When the (11-20) surface of Hf2NbMoC4 (R3m) (8.0 Å film) is calculated with AM05, the density of states within about 0.2 eV of the Fermi energy is 0.360 states/eV per atom.
When Ba₂GaSr (P4/mmm) is calculated with r²SCAN, the density of states within about 0.2 eV of the Fermi energy is 0.781 states/eV per atom and the Fermi-surface average of vF is 3.454 10⁵ m/s.